{"compound": "tetragonal NaTaO3", "space_group": "P4/mbm", "system": "neutral Na vacancy, 30-atom cell, from the pure elements", "method": "DFT (LDA)", "E_f [eV]": 4.56}
{"compound": "HfWO5", "space_group": "Pmma", "system": "neutral O vacancy (site 4 of 4), 28-atom cell, from the pure elements", "method": "DFT (r2SCAN)", "remark": "doubtful: it includes the strain energy of another functional's geometry", "E_f [eV]": 5.34}
{"compound": "Ge3Si3N8", "space_group": "R3", "system": "neutral H interstitial, 28-atom cell, from the pure elements", "method": "LAK", "remark": "doubtful: it includes the strain energy of another functional's geometry", "E_f [eV]": 3.37}
{"compound": "MgZn2O3", "space_group": "C2/m, monoclinic", "system": "neutral zinc vacancy (site 2 of 2), 24-atom cell, μi = μi(pure element)", "method": "DFT-PBEsol", "E_f [eV]": 4.30}
{"compound": "HfTiSSe3", "space_group": "P3m1, trigonal", "system": "neutral titanium self-interstitial, 24-atom cell, μi = μi(pure element)", "method": "SevenNet-l3i5 (machine-learned potential)", "remark": "doubtful: it includes the strain energy of another functional's geometry", "E_f [eV]": -1.63}
{"compound": "SiGeC2", "space_group": "P-4m2, tetragonal", "system": "neutral carbon vacancy (next to 4 Si), 32-atom cell, μi = μi(pure element)", "method": "PBEsol+D3(BJ)", "remark": "doubtful: it includes the strain energy of another functional's geometry", "E_f [eV]": 4.22}
{"compound": "ScGa2AlO6", "space_group": "Cm, monoclinic", "system": "neutral interstitial lithium, 30-atom cell, μi = μi(pure element)", "method": "PW91", "remark": "doubtful: it includes the strain energy of another functional's geometry", "E_f [eV]": 0.76}
{"compound": "WMoS2Se2", "space_group": "P3m1, trigonal", "system": "neutral tungsten antisite on the molybdenum site, 24-atom cell, μi = μi(pure element)", "method": "DFT-PBEsol", "remark": "doubtful: it includes the strain energy of another functional's geometry", "E_f [eV]": 0.33}
{"compound": "GeSi5N8", "space_group": "Pm", "system": "neutral N vacancy (site 8 of 8), 28-atom cell, from the pure elements", "method": "DFT (LDA)", "remark": "doubtful: it includes the strain energy of another functional's geometry", "E_f [eV]": 6.45}
{"compound": "rutile tin dioxide", "space_group": "P4_2/mnm, tetragonal", "system": "neutral oxygen vacancy, tin-rich, 24 atoms/cell", "method": "SevenNet-0+D3(BJ) (machine-learned potential)", "E_f [eV]": 1.91}
{"compound": "RhIrO4", "space_group": "Cmmm, orthorhombic", "system": "neutral iridium antisite on the rhodium site, 24-atom cell, μi = μi(pure element)", "method": "DFT-PBE", "E_f [eV]": 0.22}
{"compound": "TaMoN2", "space_group": "P-3m1, trigonal", "system": "neutral molybdenum vacancy, 36-atom cell, μi = μi(pure element)", "method": "LAK", "remark": "doubtful: it includes the strain energy of another functional's geometry", "E_f [eV]": -0.26}
{"compound": "2H-tungsten diselenide", "system": "neutral tungsten vacancy, tungsten-rich, 24 atoms/cell", "method": "PBE+D3(BJ)", "E_f [eV]": 4.86}
{"compound": "Li7Mg", "space_group": "P-6m2", "system": "neutral Li vacancy (site 3 of 3), 48-atom cell, Mg-rich", "method": "DFT-PBE", "remark": "doubtful: it includes the strain energy of another functional's geometry", "E_f [eV]": 0.71}
{"compound": "LiAlSe2 (lithium aluminum selenide)", "space_group": "R-3m, rhombohedral", "system": "neutral aluminum vacancy, 28-atom cell, μi = μi(pure element)", "method": "DFT (LDA)", "E_f [eV]": 4.58}
{"compound": "GeSiO4", "space_group": "Cmmm, orthorhombic", "system": "neutral germanium antisite on the silicon site, 24-atom cell, μi = μi(pure element)", "method": "r2SCAN+rVV10", "E_f [eV]": 3.24}
{"compound": "SnMoS4", "space_group": "P-6m2, hexagonal", "system": "neutral sulfur vacancy (next to 3 Mo), +2.4% biaxial (0001) strain, 24-atom supercell, elemental reference states", "method": "rev-vdW-DF2", "E_f [eV]": 3.50}
{"compound": "PdTeSe", "space_group": "P3m1, trigonal", "system": "neutral tellurium antisite on the palladium site, 27-atom cell, μi = μi(pure element)", "method": "DFT (r2SCAN)", "remark": "doubtful: it includes the strain energy of another functional's geometry", "E_f [eV]": 1.92}
{"compound": "InLiO", "space_group": "P4/mmm, tetragonal", "system": "neutral indium antisite on the lithium site, 24-atom cell, μi = μi(pure element)", "method": "DFT (LDA)", "E_f [eV]": 1.56}
{"compound": "Mo2CuNiAl8", "space_group": "P4/mmm, tetragonal", "system": "neutral copper antisite on the molybdenum site (next to 8 Al and 2 Cu), 24-atom cell, μi = μi(pure element)", "method": "AM05", "remark": "doubtful: it includes the strain energy of another functional's geometry", "E_f [eV]": 1.91}
{"compound": "Au4Al5Ga3", "space_group": "P-43m, cubic", "system": "neutral gallium vacancy, 24-atom cell, μi = μi(pure element)", "method": "PBE+D3(BJ)", "remark": "doubtful: it includes the strain energy of another functional's geometry", "E_f [eV]": 1.68}
{"compound": "GaAl2PAs2", "space_group": "P3m1, trigonal", "system": "neutral arsenic vacancy (next to 1 Al and 3 Ga), 24-atom cell, μi = μi(pure element)", "method": "PET-OMat-S (machine-learned potential)", "E_f [eV]": 3.04}
{"compound": "In2Ga4P3Sb3", "space_group": "Pmm2, orthorhombic", "system": "neutral gallium antisite on the antimony site (site 2 of 2), 24-atom cell, μi = μi(pure element)", "method": "DFT-PBE", "remark": "doubtful: it includes the strain energy of another functional's geometry", "E_f [eV]": 0.63}
{"compound": "InAl4Sb5", "space_group": "Cm, monoclinic", "system": "neutral aluminum vacancy (site 3 of 4), 30-atom cell, μi = μi(pure element)", "method": "PET-OMat-S (machine-learned potential)", "E_f [eV]": 2.43}